Simulation summary

Within PET-OMAD-S (machine-learned potential), cubic boron nitride is found to have a mean lattice thermal conductivity at 300 K of 797.0 W/(m K) and a mean lattice thermal conductivity at 300 K with a single isotope of each element of 1541 W/(m K). Measurements on BN (F-43m) find a thermal conductivity of 740 W/(m K) (cubic, 296 K). Cs3TaSeTe3 (R3m) was studied in DFT (PBEsol) (remark: without LO-TO splitting), where its highest zone-center phonon equals 283 cm⁻¹. Within rev-vdW-DF2, Sc3S2 (R-3m, No. 166) is found to have a calculated band gap of 0.0 eV. Ca2La4Sn2ON (I4/mmm) was studied in DFT (r2SCAN), where its density of states within about 0.2 eV of the Fermi level equals 0.641 states/eV per atom. Within PBEsol+DMFT, La2CoRhSi6 (Amm2, No. 38) is found to have a calculated band gap of 0.0 eV. Within M08-SO, AuGaTe2 (P1, No. 1) is found to have a calculated smallest direct gap of 2.986 eV. Within DFT (r2SCAN), La6LuScO2 (Fm-3m, No. 225) is found to have a volume of 27 Å³ per atom. HfPtNiZn (F-43m, No. 216) (biaxial ε∥ = +1%, (111) plane) was studied in hybrid DFT (HSE06) (remark: without LO-TO splitting), where its highest zone-center phonon equals 172 cm⁻¹. Within hybrid DFT (HSE06), CaFe2Si2 (I4/mmm, No. 139) (uniaxial strain ε = -2% along [100]) (remark: doubtful; without LO-TO splitting) is found to have a highest zone-center phonon of 362 cm⁻¹. C5Sb4 (R3c) was studied in r²SCAN+D3(BJ), where its volume equals 17 Å³ per atom. CdSiN2 (I-42d, No. 122) was studied in SOGGA, where its calculated smallest direct gap equals 2.306 eV. ordered In0.75Ga0.25P0.75Sb0.25 (R3m, No. 160) (uniaxial strain ε = -3% along [1-100]) was studied in r²SCAN+SOC, where its volume equals 26 Å³ per atom. Sr2CN2BrI (Cm, No. 8) (with the lattice vectors of Ba2CN2BrI) was studied in DFT (PBEsol), where its lowest optical phonon at the zone centre (negative if imaginary) equals 49.78 cm⁻¹, its mean electronic relative permittivity equals 3.361 and its long-wavelength refractive index (mean over directions) equals 1.833. CaMgGe (F-43m) was studied in DFT (r2SCAN), where its lowest optical phonon at the zone centre (negative if imaginary) equals 209.2 cm⁻¹, its mean lattice thermal conductivity at 300 K equals 4.849 W/(m K) and its mean lattice thermal conductivity at 300 K with a single isotope of each element equals 4.984 W/(m K). Sr2ZrAlO6 (Fm-3m, No. 225) was studied in DFT (PBEsol), where its Poisson's ratio (Hill average) equals 0.272, its longitudinal speed of sound in a polycrystal equals 7.287 km/s, its transverse speed of sound in a polycrystal equals 4.081 km/s and its elastic Debye temperature equals 585.0 K. Within DFT (PBEsol), NbOsP (F-43m, No. 216) (remark: without LO-TO splitting) is found to have a highest zone-center phonon of 260 cm⁻¹. indium vanadate (I41/amd, No. 141) was studied in B3LYP+SOC, where its calculated band gap equals 4.4 eV. Within DFT (PBEsol), zinc blende beryllium selenide (F-43m, No. 216) (biaxial ε∥ = +1.5%, (001) plane) is found to have an energy relative to the unstrained cell of 3.119 meV/atom and a mean in-plane stress, positive in tension of 1.991 GPa. Within r²SCAN+D3(BJ), LuOH (R-3m, No. 166) (remark: without LO-TO splitting) is found to have a highest zone-center phonon of 1223 cm⁻¹. CuNiGe3O8 (Cm, No. 8) was studied in r²SCAN+rVV10 (remark: doubtful), where its electron effective mass equals 5.03 electron masses. Within DFT (r2SCAN), Si2S3O (C2, No. 5) is found to have a shear modulus (Hill average) of 26.30 GPa, a Young's modulus (Hill average) of 62.21 GPa, a highest zone-centre vibration of the computed cell of 970.0 cm⁻¹, an energy of mixing from SiS2 and SiO2 in the I-42d structure of 72.55 meV/atom, a Poisson's ratio (Hill average) of 0.183 and a longitudinal speed of sound in a polycrystal of 5.469 km/s. Within AM05, Y2IrSi (Amm2) is found to have a density of states within about 0.2 eV of the Fermi level of 0.715 states/eV per atom and a mean Fermi velocity of 3.033 10⁵ m/s. NaLa2TaSO5 (Pc, No. 7) was studied in DFT (r2SCAN), where its density equals 5.935 g/cm³, its mean distance to the nearest neighbour equals 2.157 Å, its lattice constant a equals 6.016 Å, its lattice constant b equals 6.040 Å, its lattice constant c equals 10.59 Å and its β of the conventional cell equals 120.3 °. Within hybrid DFT (HSE06), Ag2SbGaO4 (P-3m1, No. 164) is found to have a calculated smallest direct gap of 1.925 eV, a shear modulus (Hill average) of 26.26 GPa, a Young's modulus (Hill average) of 73.11 GPa, an elastic constant C11 of 130.6 GPa, an elastic constant C12 of 75.37 GPa and an elastic constant C13 of 89.33 GPa.